Calculations on layered hexagonal Al₀.₆₇Sc₀.₃₃N doped with 12.5 cat% Lu, held flat (stress-free, one quasi-random Al26Sc16Lu6N48 cell) with r2SCAN+rVV10 (remark: not checked against measurements) yield an energy relative to the wurtzite phase of 70.5 meV per formula unit.
Calculations on the aqueous cleavage of the Si-O bond of Si(OH)3-OSiH3 (a cluster model of SiO2) by acid hydrolysis with H3O⁺ (no further explicit waters, etchant at 1 mol/L, associative path) with ωB97M-V/C-PCM//B3LYP-D4 (remark: this method missed its lab check; with so few waters the separated reactants lie too high, so the etchant seems too reactive) yield a reactant-complex free energy at 25 °C, referenced to the free reactants of -5.3 kJ/mol, a free energy of the Si–O bond-forming transition state TS1 relative to the isolated reactants at 25 °C of 51.3 kJ/mol, a ΔG(separated reactants → intermediate adduct) at 25 °C of 30.6 kJ/mol, a ΔG_TS2 relative to the free reactants (Si-O breaking, T = 25 °C) of 46.9 kJ/mol and a relative free energy of the product complex (PC) at 25 °C, with the sum of the isolated reactants set to zero of 10.5 kJ/mol.
With optB88-vdW//rev-vdW-DF2, we obtain for breakdown of Si₂ already adsorbed on mixed aluminum/cobalt-terminated CoAl(110) into 2 adsorbed silicon atoms (remark: not checked against measurements) a reaction energy relative to isolated adsorbed species, without coadsorbate interactions of -0.18 eV.
With RPBE//r2SCAN+rVV10, we obtain for the reaction HCl(g) → Cl(surface) + 1/2 H2(g) on Mo(100) slab, initially bare, with Cl surface coverage of 15.2 atoms per square nanometre (0.79 nm² cell) (remark: r2SCAN+rVV10 missed its lab check; a rebuilt layer, which a real surface needn't reach; r2SCAN+rVV10's magnetism here may be an artefact) a mean energy change of the reaction on going from zero to this coverage of -0.81 eV.